DFT results

trigonal S₄Se₆Sn₃Ti₂ (space group No. 156); HSE06+D3(BJ); calculated band-gap energy 0.5 eV
monoclinic AlNa₂NiO₄ (space group No. 10); MACE-MPA-0 (machine-learned potential) (remark: not the ground state); bulk modulus K 105 GPa
Lu2Ir5B4 (space group Fmmm); r²SCAN+SOC; formation enthalpy -0.8 eV per atom
Hf3NbCN3 (space group Amm2), -0.5% biaxial strain in the (001) plane; DFT-r2SCAN; cell volume per atom 12 Å^3/atom